compound; symmetry; case; method; formation energy [eV]
HfN; P63/mmc; neutral N vacancy, 36-atom cell, N-rich; r2SCAN; 3.92